Calculated properties

| Crystal | System | Method | Remark | Result |
|---|---|---|---|---|
| a-SiO<sub>2</sub> slab with 4.1 surface OH per nm² | reaction O-H* + Mo(cht)(CO)3 → O-Mo(CO)3(cht·H)* (Mo(cht)(CO)3 = tricarbonyl(cycloheptatriene)molybdenum) at a full inhibitor layer of bis(dimethylamino)dimethylsilane (bound by SiMe2(NMe2)2 + H* → SiC4H12N* + C2H7N; 2.1 per nm²), 1.45 nm² supercell | r2SCAN+rVV10 | one patch of a glass that a learned potential made; the slab has a lower form | partial charge of the reacting O atom at the transition state from Bader analysis -1.45 e; partial charge of the reacting H atom at the transition state from Bader analysis 0.42 e; partial charge of the reacting Mo atom at the transition state from Bader analysis 1.48 e; partial charge of the reacting C atom at the transition state from Bader analysis -0.14 e |
| a-Al<sub>2</sub>O<sub>3</sub> slab with 7.2 surface OH per nm² | reaction SiH4 → SiH3* + H*, 1.11 nm² supercell | r2SCAN+rVV10 | one patch of a glass that a learned potential made; the slab has a lower form | partial charge of the reacting O atom at the transition state from Bader analysis -1.60 e; partial charge of the reacting Al atom at the transition state from Bader analysis 2.57 e; partial charge of the reacting Si atom at the transition state from Bader analysis 2.89 e; partial charge of the reacting H atom at the transition state from Bader analysis -0.76 e |